Q: What does r2SCAN+rVV10 on rev-vdW-DF2 geometries give for an ordered monolayer of the thiol C7H8S (R-SH → RS* + H*, R = benzyl, H* on a surface anion) on unpassivated (110) face of rutile-structured SnO$_2$ (2.33 molecules per nm², 1 per cell) (remark: not checked against measurements; sensitive to the slab's thickness)?
A: The SAM formation energy per molecule vs the unfunctionalized surface and gas-phase precursor (negative if exothermic) is -2.52 eV.